First-principles data

r²SCAN on HSE06 geometries gives substitutional F on the O site (F_O) in theta-Al2O3 (charge 0, spin 1/2, on the O site with 3 Al at a mean 1.79 Å, about Cs symmetry, nucleus: Al with 1 F at 1.81 Å and 5 O at 1.82 to 2.00 Å, 3.51 Å from the atom with the most spin) (remark: this charge is never the stable one; the isotropic part lacks core polarization) an isotropic ²⁷Al hyperfine coupling a of 42.9 MHz and an axial ²⁷Al hyperfine coupling b (A∥ = a + 2b) of 2.33 MHz.
PBEsol on HSE06 geometries predicts that substitutional C on the N site paired with an Al vacancy defect (C_N–Vac_Al) in wurtzite AlN (charge -1, spin 1/2, about Cs symmetry, nucleus: Al with 3 N at 1.87 to 1.92 Å and 1 C at 1.94 Å, 3.12 Å from the atom with the most spin) (remark: this charge is never the stable one; the isotropic part lacks core polarization) has an isotropic ²⁷Al hyperfine coupling a of 5.76 MHz and an axial ²⁷Al hyperfine coupling b (A∥ = a + 2b) of -0.66 MHz.